Simulation summary

formula & symmetry & method & magnetic moment [μB/atom] \\
\hline
CdNaP & F-43m & r2SCAN & 0.00 \\
AlNiZr & P-62m & PBEsol & 0.00 \\